With r²SCAN, we obtain for Y-Ta co-doped m-HfO2 (P21/c), 6.25 cat% Y and 6.25 cat% Ta (clamped to the polar phase's (001) plane at 0% biaxial strain, in its own lowest orientation, one quasi-random Hf28Y2Ta2O64 cell) (remark: not checked against measurements) a mean static permittivity (at fixed strain) of 18.3, a static permittivity normal to the film (at fixed strain, with its long axis along the film's normal and its twofold axis in the film's plane) of 15.3, a mean optical permittivity of 4.60, a lowest principal static permittivity (at fixed strain) of 14.9, a middle principal static permittivity (at fixed strain) of 19.8 and a highest principal static permittivity (at fixed strain) of 20.2.